{"compound": "amorphous InGaZnO_x (In/Ga/Zn molar ratio 2/1/3)", "system": "Zn atom (bonded to 4 O; 3.41 Å from the defect) at an O vacancy (charge +2; the missing O was bonded to 3 In and 1 Zn; nearest metals In at 2.1 Å, In at 2.4 Å, In at 2.7 Å, Zn at 2.8 Å and Zn at 3.4 Å)", "method": "LAK on r2SCAN geometries", "remark": "such values missed their lab check; a learned potential made the glass; includes a lasting rearrangement of the glass", "⁶⁷Zn NMR quadrupolar coupling parameter C_Q [MHz]": -16.9}
{"compound": "Ga-Zn-O in the amorphous phase (Ga:Zn at. ratio 1:5)", "system": "Zn atom (bonded to 4 O; to 5 O without the defect; 2.44 Å from the defect) at interstitial H (charge -1; as H on metal; nearest metals Zn at 1.6 Å, Zn at 1.7 Å, Zn at 2.4 Å, Zn at 2.4 Å and Zn at 3.0 Å)", "method": "LAK on r2SCAN geometries", "remark": "such values missed their lab check; a learned potential made the glass; usually not the lowest form at this charge", "⁶⁷Zn NMR quadrupolar coupling parameter C_Q [MHz]": 27.0}
{"compound": "Ga-Zn-O in the amorphous phase (Ga:Zn at. ratio 2:1)", "system": "Zn atom (bonded to 4 O; 3.30 Å from the defect) at an O vacancy (charge +2; the missing O was bonded to 3 Ga; nearest metals Ga at 2.5 Å, Ga at 3.3 Å, Zn at 3.3 Å, Zn at 3.4 Å and Ga at 3.5 Å)", "method": "HSE06 on r2SCAN geometries", "remark": "such values missed their lab check; a learned potential made the glass; includes a lasting rearrangement of the glass", "⁶⁷Zn NMR quadrupolar coupling parameter C_Q [MHz]": -17.5}
{"compound": "In-Zn-O in the amorphous phase (In:Zn at. ratio 1:5)", "system": "Zn atom (bonded to 4 O; 3.63 Å from the defect) at an O vacancy (charge 0; the missing O was bonded to 1 In and 3 Zn; nearest metals Zn at 1.7 Å, In at 1.8 Å, Zn at 2.1 Å, Zn at 2.2 Å and Zn at 3.2 Å)", "method": "r2SCAN", "remark": "such values missed their lab check; a learned potential made the glass; includes a lasting rearrangement of the glass", "⁶⁷Zn NMR quadrupolar coupling parameter C_Q [MHz]": 20.6, "electric field gradient asymmetry parameter": 0.11}
{"compound": "amorphous InGaZnO_x (In/Ga/Zn molar ratio 1/1/4)", "system": "Zn atom (bonded to 4 O; 3.37 Å from the defect) at an O vacancy with one H 2.1 Å away (charge -1; as H on metal; the missing O was bonded to 1 Ga and 2 Zn; the metals nearest to the vacant site are Ga at 1.5 Å, Zn at 1.6 Å, Zn at 1.9 Å, Ga at 3.3 Å and Zn at 3.4 Å)", "method": "HSE06 on r2SCAN geometries", "remark": "such values missed their lab check; a learned potential made the glass; it may ionize in a larger cell; metals trap two of the electrons, and in HSE06 such forms are almost never as stable as charge +1", "⁶⁷Zn NMR quadrupolar coupling parameter C_Q [MHz]": 26.0}
{"compound": "amorphous InGaZnO₄ generated with a cooling rate of 270 K/ps", "system": "Zn atom (bonded to 4 O; 2.76 Å from the defect) at interstitial H (charge -1; as a hydroxyl; nearest metals In at 2.4 Å, In at 2.6 Å, Zn at 2.6 Å, Zn at 2.8 Å and Ga at 2.9 Å)", "method": "r2SCAN", "remark": "such values missed their lab check; a learned potential made the glass; it may ionize in a larger cell; metals trap two of the electrons, and in HSE06 such forms are almost never as stable as charge +1; includes a lasting rearrangement of the glass", "⁶⁷Zn NMR quadrupolar coupling parameter C_Q [MHz]": -28.0, "electric field gradient asymmetry parameter": 0.55}
{"compound": "amorphous InGaZnO_x (In/Ga/Zn molar ratio 1/3/6)", "system": "Zn atom (bonded to 4 O; 3.83 Å from the defect) at an O vacancy holding one H (charge +1; as H on metal; the missing O was bonded to 2 Ga and 1 Zn; nearest metals Ga at 1.8 Å, Ga at 1.8 Å, Zn at 2.6 Å, Zn at 3.2 Å and Ga at 3.4 Å)", "method": "HSE06 on r2SCAN geometries", "remark": "such values missed their lab check; a learned potential made the glass", "⁶⁷Zn NMR quadrupolar coupling parameter C_Q [MHz]": 12.2}
{"compound": "amorphous In-Zn oxide (In:Zn = 2:1)", "system": "Zn atom (bonded to 4 O; 3.20 Å from the defect) at interstitial H (charge -1; as a hydroxyl; nearest metals In at 2.6 Å, In at 2.8 Å, In at 2.8 Å, In at 2.8 Å and In at 3.2 Å)", "method": "r2SCAN", "remark": "such values missed their lab check; a learned potential made the glass; it may ionize in a larger cell; metals trap two of the electrons, and in HSE06 such forms are almost never as stable as charge +1; includes a lasting rearrangement of the glass", "⁶⁷Zn NMR quadrupolar coupling parameter C_Q [MHz]": -15.2, "electric field gradient asymmetry parameter": 0.26}
{"compound": "Ga-Zn-O in the amorphous phase (Ga:Zn at. ratio 5:1)", "system": "Zn atom (with a share of the trapped electrons; neighbours O at 1.93, 2.00 and 2.12 Å; nearest metal Ga at 2.58 Å; 1.67 Å from the defect) at an O vacancy with one H 2.4 Å away (charge -1; as H on metal; the missing O was bonded to 2 Ga and 1 Zn; the metals nearest to the vacant site are Ga at 1.5 Å, Zn at 1.7 Å, Ga at 2.1 Å, Ga at 2.6 Å and Ga at 2.9 Å)", "method": "LAK on r2SCAN geometries", "remark": "such values missed their lab check; a learned potential made the glass; metals trap two of the electrons; the sign means little, as η is near 1", "⁶⁷Zn NMR quadrupolar coupling parameter C_Q [MHz]": 13.5, "electric field gradient asymmetry parameter": 1}
{"compound": "In-Zn-O in the amorphous phase (In:Zn at. ratio 1:2)", "system": "Zn atom (bonded to 4 O at 1.92 to 2.05 Å) (the higher in coupling of 2 such), quenched structure 5, no defects", "method": "HSE06 on r2SCAN geometries", "remark": "such values missed their lab check; a learned potential made the glass", "⁶⁷Zn NMR quadrupolar coupling parameter C_Q [MHz]": 42.3}
{"compound": "In-Zn-O in the amorphous phase (In:Zn at. ratio 1:3)", "system": "Zn atom (bonded to 4 O; 3.60 Å from the defect) at interstitial H (charge -1; as H on metal; nearest metals Zn at 1.6 Å, Zn at 1.7 Å, Zn at 2.7 Å, In at 2.9 Å and Zn at 3.2 Å)", "method": "LAK on r2SCAN geometries", "remark": "such values missed their lab check; a learned potential made the glass; usually not the lowest form at this charge; includes a lasting rearrangement of the glass", "⁶⁷Zn NMR quadrupolar coupling parameter C_Q [MHz]": -22.0}
{"compound": "amorphous InGaZnO_x (In/Ga/Zn molar ratio 2/1/2)", "system": "Zn atom (bonded to 4 O at 1.92 to 2.07 Å), quenched structure 6, no defects", "method": "r2SCAN", "remark": "such values missed their lab check; a learned potential made the glass", "⁶⁷Zn NMR quadrupolar coupling parameter C_Q [MHz]": -16.6, "electric field gradient asymmetry parameter": 0.89}